{"formula": "O vacancy in the interfacial region of orthorhombic HfO2(100) on amorphous Al2O3", "case": "1.3 Å from interface 1 in a-Al2O3, coordinated by 3 Al", "xc": "TASK", "remark": "one site in one model; includes a wider rearrangement of the stack; not converged with the cell's size; a lower structure may be missing; the same calculation in HSE06 missed its lab check", "effective U for charge state +1 [eV]": -1.03}
{"formula": "V_As near the HfO2/GaAs(110) interface", "case": "interface 1, upper (110) surface of GaAs adjoining HfO2: site 5.0 Å within GaAs, bonded to 4 Ga", "xc": "HISS", "remark": "one site in one model; the defect moves or rebonds away from this site; the same calculation in HSE06 missed its lab check", "effective U for charge state -1 [eV]": 0.27, "effective U for charge state -2 [eV]": -0.54}
{"formula": "an Al vacancy near the interface of Si3N4 on the polar faces of Al0.25Ga0.75N", "case": "1.4 Å into the Al0.25Ga0.75N from interface 2, the N face, (000-1), of Al0.25Ga0.75N against Si3N4, at a site bonded to 4 N", "xc": "TASK", "remark": "one site in one model; includes a wider rearrangement of the stack; not converged with the cell's size; the same calculation in HSE06 missed its lab check", "effective U for charge state -2 [eV]": 1.06}
{"formula": "near-interface W_Si in the SiO2/Si3N4 system", "case": "site in the amorphous SiO2 film, 1.2 Å off interface 2, bonds to 1 nitrogen and 3 oxygen", "xc": "TASK", "remark": "one site in one model; includes a wider rearrangement of the stack; the same calculation in HSE06 missed its lab check", "effective U for charge state 0 [eV]": 2.11}
{"formula": "interstitial oxygen near the interface between amorphous ZrO2 and the underlying amorphous SiO2", "case": "0.8 Å deep in the amorphous ZrO2 measured from interface #1, number of bonds: 2 to O for charge +2 e, 3 to Zr for charge -2 e", "xc": "HISS", "remark": "one site in one model; the defect moves or rebonds away from this site; not converged with the cell's size; its depth differs with its charge; the same calculation in HSE06 missed its lab check", "effective U for charge state +1 [eV]": -0.48, "effective U for charge state 0 [eV]": 1.25, "effective U for charge state -1 [eV]": -1.21}
{"formula": "interstitial H near the interface of nitrided SiO2 on Si(110)", "case": "9.4 Å into the Si from interface 1, bonded to 2 Si at charge +1, bonded to 1 Si at charge -1", "xc": "TASK", "remark": "one site in one model; its depth differs with its charge; the same calculation in HSE06 missed its lab check", "effective U for charge state 0 [eV]": -0.08}
{"formula": "N_O defect near the interface between amorphous SiO2 and the amorphous InGaZnO4 beneath it", "case": "2.5 Å from interface 1 in a-InGaZnO4, coordinated by 1 Ga, 1 In and 1 Zn", "xc": "TASK", "remark": "one site in one model; a nearby site is lower; a lower state of another sort isn't counted; includes a wider rearrangement of the stack; not converged with the cell's size; an unsure charge correction; its depth differs with its charge; the same calculation in HSE06 missed its lab check", "effective U for charge state +4 [eV]": -1.15}
{"formula": "N on O's site near the interface of SiO2 on the polar faces of Al0.25Ga0.75N", "case": "1.1 Å into the amorphous SiO2 from interface 1, the metal face, (0001), of Al0.25Ga0.75N against SiO2, at a site bonded to 1 Al + 1 Si", "xc": "TASK", "remark": "one site in one model; the same calculation in HSE06 missed its lab check", "effective U for charge state +2 [eV]": 0.88, "effective U for charge state +1 [eV]": 0.39, "effective U for charge state 0 [eV]": 1.70}
{"formula": "interstitial hydrogen near the interface between amorphous HfO2 and the underlying amorphous In2O3", "case": "3.2 Å deep in the amorphous In2O3 measured from interface #1, number of bonds: 1 to O for charge +1 e, 1 to In for charge -1 e", "xc": "TASK", "remark": "one site in one model; includes a wider rearrangement of the stack; not converged with the cell's size; the same calculation in HSE06 missed its lab check", "effective U for charge state 0 [eV]": -6.05}
{"formula": "interstitial oxygen near the interface between amorphous La2O3 and the underlying amorphous SiO2", "case": "2.7 Å into amorphous La2O3 from interface 1, bonded to 2 La + 1 O at charge 0 and to 3 La + 1 Si at charge -2", "xc": "TASK", "remark": "one site in one model; includes a wider rearrangement of the stack; the defect moves or rebonds away from this site; not converged with the cell's size; the same calculation in HSE06 missed its lab check", "effective U for charge state -1 [eV]": -0.75}
{"formula": "Ga substituting for As near the interface of Al2O3 with the cation-terminated In0.5Ga0.5As(001) surface", "case": "In0.5Ga0.5As side of interface 2 between the lower cation-terminated In0.5Ga0.5As(001) surface and Al2O3, depth 0.7 Å, site bonded to 2 Ga and 2 In", "xc": "hybrid DFT (HSE06)", "remark": "one site in one model; includes a wider rearrangement of the stack; not converged with the cell's size; its depth differs with its charge; this method missed its lab check", "effective U for charge state -1 [eV]": -0.33}
{"formula": "near-interface oxygen vacancy in a-La2O3/a-HfO2", "case": "site in the amorphous HfO2 film, 1.2 Å off interface 2, bonds to 3 hafnium and 1 lanthanum", "xc": "hybrid DFT (HSE06)", "remark": "one site in one model; a lower structure may be missing; this method missed its lab check", "effective U for charge state +1 [eV]": -0.24}